DFT results

TPSS run on In2AlYN4 (R-3m, rhombohedral) (remark: doubtful: it includes the strain energy of another functional's geometry) finished: energy of mixing ΔE_mix (reference states: YIn3N4 and YAl3N4, both in space group R-3m) = 74.61 meV per atom